Calculations on P4mm PbTiO3(100) on P4mm BaTiO3(110), fit 4 with r²SCAN+rVV10 with HSE06 band edges yield a valence band step from BaTiO3 to PbTiO3 of 1.02 eV and a conduction band step from BaTiO3 to PbTiO3 of 0.592 eV.

With r²SCAN+rVV10 with HSE06 band edges, we obtain for orthorhombic YBO3(100) covered by cubic Nb(110) (remark: this method failed a lab check: a barrier's change between two metals on one substrate) an n-type SBH of 2.35 eV and a p-type SBH of 4.77 eV.

With r²SCAN+rVV10, we obtain for rhombohedral KLaO2(0001)/trigonal Ge2As2Te5(0001) a separation work of 0.328 J/m2, a shortest interatomic distance across the interface of 3.54 Å and an interface dipole potential step ΔV of -2.81 eV.

With r²SCAN+rVV10, we obtain for cubic MgSc2S4(110)/cubic Si(110) a separation work of 1.26 J/m2, a shortest interatomic distance across the interface of 2.12 Å and an interface dipole potential step ΔV of -0.548 eV.

With r²SCAN+rVV10, we obtain for MgGa2SnN4 [I-42m] a modulus of elasticity in shear of 83 GPa and a modulus of elasticity in tension of 214 GPa.

Calculations on cubic CaO(100)/rhombohedral CaPtF6(12-32) with r²SCAN+rVV10 yield a separation work of 0.373 J/m2, a shortest interatomic distance across the interface of 2.32 Å and an interface dipole potential step ΔV of -1.51 eV.

With a dielectric-dependent hybrid + spin-orbit coupling, we obtain for the Pb0.5Ba0.5TiO3–Na0.5K0.5NbO3 heterointerface on KSbO3(001) (remark: this method failed a lab check: barrier for electrons) a conduction band step from Pb0.5Ba0.5TiO3 to Na0.5K0.5NbO3 of -0.343 eV.

Calculations on monoclinic MoO2(10-1)/orthorhombic AlGaN2(100) [wurtzite (11-20)] with r²SCAN+rVV10 yield a shortest interatomic distance across the interface of 1.76 Å and an interface dipole potential step ΔV of 1.62 eV.

Calculations on NiGe on top of CdSe(0001) with r²SCAN with HSE06 band edges (remark: this method failed a lab check: a barrier's change between two contacts on one III–V crystal; this method failed a lab check: a barrier's change between two nitrides or other such compounds on Si or Ge) yield an n-type SBH of -0.0145 eV and a p-type SBH of 1.43 eV.

Calculations on trigonal CaMg2As2(0001) covered by tetragonal NbPd3(101) with r²SCAN+rVV10 with HSE06 band edges (remark: this method failed a lab check: a barrier's change between two metals on one substrate) yield an n-type SBH of 0.662 eV and a p-type SBH of 1.18 eV.

Calculations on a cubic Si(100)/cubic LiF(100) junction with r²SCAN+rVV10 with HSE06 band edges yield a valence band step from LiF to Si of 5.03 eV and a conduction band step from LiF to Si of -5.70 eV.

Calculations on I4/mmm WSi2(110) on P-3m1 Ti2O(0001) with r²SCAN+rVV10 yield a separation work of 4.88 J/m2, a shortest interatomic distance across the interface of 2.46 Å and a work function difference (WSi2 minus Ti2O) of -0.410 eV.

With r²SCAN+rVV10, we obtain for cubic RbF(100)/cubic Si(110), fit 4 a separation work of 0.431 J/m2, a shortest interatomic distance across the interface of 1.72 Å and an interface dipole potential step ΔV of -2.68 eV.

Calculations on a rhombohedral LaAlO3(11-20)/orthorhombic YAlO3(001) junction with r²SCAN+rVV10 with HSE06 band edges yield a valence band step from YAlO3 to LaAlO3 of 0.0941 eV and a conduction band step from YAlO3 to LaAlO3 of -2.02 eV.

With r²SCAN+rVV10, we obtain for Cm ScAl3N4(010) [wurtzite (11-20)] on Pmc21 InGaN2(010) [wurtzite (10-10)] a separation work of 1.91 J/m2, a shortest interatomic distance across the interface of 1.95 Å and an interface dipole potential step ΔV of -0.499 eV.

Calculations on tetragonal TbAsO4(100)/tetragonal SnO2(110) with r²SCAN+rVV10 yield a separation work of 0.888 J/m2, a shortest interatomic distance across the interface of 2.13 Å and an interface dipole potential step ΔV of -0.389 eV.